First-principles data

Ir4Co5 [I4/mmm] by vdW-DF2 => density of electronic states g(E) within roughly 0.4 eV on either side of the Fermi level 1.487 states/eV per atom, near-EF spin polarization 0.37 %, largest single-site spin moment (m_max) 0.653 μB